First-principles data

When Cs₂SiCl₆ (No. 225) is calculated with LDA, the CBM effective mass is 0.66 mₑ.

When WSSe (No. 164) is calculated with LDA, the CBM effective mass is 0.49 mₑ.

We ran PBE on Sn₃SiGe₂O₁₂ (No. 3) and found that its CBM effective mass is 0.45 mₑ.

We ran rev-vdW-DF2 on a two-dimensional (2D) nanosheet of W₂MoS₃Se₃ (No. 8) (1 layer) and found that its CBM effective mass is 0.45 mₑ.

We ran r2SCAN on Sc₃InGa₂N₆ (scandium indium gallium nitride) (No. 12) (remark: doubtful) and found that its CBM effective mass is 0.59 mₑ.

We ran r2SCAN on Cs2Au2I5Cl (I4mm) and found that its CBM effective mass is 0.16 mₑ.

We ran LDA on Hf₂TeSO₁₀ (No. 26) (remark: doubtful) and found that its CBM effective mass is 1.03 mₑ.

We ran LDA on SnSiO4 (P321) and found that its CBM effective mass is 0.57 mₑ.

When ZrPtS₄ (zirconium platinum sulfide) (No. 74) is calculated with PBE, the CBM effective mass is 0.42 mₑ.

When CaMg3Cl8 (C2/m) is calculated with PBE+D3(BJ), the CBM effective mass is 0.40 mₑ.

We ran PW91 on Pb₂SnSiO₆ (No. 148) and found that its CBM effective mass is 0.34 mₑ.

We ran LDA on TiSn₄S₁₀ (titanium tin sulfide) (No. 12) (remark: doubtful: the gap is so narrow that the bands may be inverted) and found that its CBM effective mass is 1.31 mₑ.

When MgCdZn2S4 (P3m1) is calculated with PBEsol, the CBM effective mass is 0.17 mₑ.

We ran WC on ζ-Nb₂O₅ and found that its CBM effective mass is 1.18 mₑ. In experiments on Nb2O5 (α), the electron mass is 4 m_e (oxygen-deficient, n-type, Seebeck effect).

We ran LDA on WTe₂ (tungsten telluride) (No. 160) and found that its CBM effective mass is 0.42 mₑ.

When InGaSe₂ (indium gallium selenide) (No. 164) is calculated with revPBE+D3(BJ), the CBM effective mass is 0.09 mₑ.